First-principles data

FeCo4Ni8(001) (C2/m), 10.1 Å thick film | DFT-LDA (remark: doubtful: it includes the strain energy of another functional's geometry) | surface energy: 3.68 J/m^2
SrCa2As2 (P-3m1), substitutional bismuth on the calcium site, 1 in every 12 substituted | r2SCAN meta-GGA | a: 4.769 Å | unit-cell edge length c: 7.801 Å | relative change in volume per atom: 0.418 %
strontium metatantalate(10-11) (P-31m), 10.4 Å thick film | HSEsol+SOC | valence band maximum below the vacuum level: 8.22 eV
Ti2FeAl3 (P63/mmc), neutral iron antisite on the titanium site, pure-element reservoirs, 36-atom supercell | GGA-PBEsol | energy of formation: 1.01 eV
Mo2GaC, (10-10) slab, approx. thickness 8 Å, In instead of the outermost Ga | r2SCAN meta-GGA | electronic density of states near the Fermi level (within about 0.2 eV): 0.696 states/eV per atom
La4RhPd (P4/mcc) | HSEsol | electronic density of states near the Fermi level (within about 0.4 eV): 0.924 states/eV per atom
CdSnZn2Te4 (I-4), substitutional gallium on the cadmium site, 1 in every 4 substituted | GGA-PBEsol (remark: doubtful) | net spin magnetisation per cell: 0.499 Bohr magnetons | maximum atom-resolved spin moment: 0.110 Bohr magnetons
V2RhPd2(110) (I4/mmm), 7.6 Å thick film | GGA-PBEsol | electron work function: 4.70 eV
La4N2O3(010) (C2/m), 7.3 Å thick film | HSE12 | calculated lowest direct bandgap: 2.615 eV
calcium iridate(0001) (R-3), 19.4 Å thick film | HSE06 hybrid DFT (remark: doubtful: it includes the strain energy of another functional's geometry) | surface energy: 0.68 J/m^2
MoAl5 (R-3c) | GGA-PBEsol | electronic density of states near the Fermi level (within about 0.4 eV): 0.262 states/eV per atom
TiMo3(010) (Cmmm), 11.2 Å thick film | GGA-PBEsol | surface energy: 2.83 J/m^2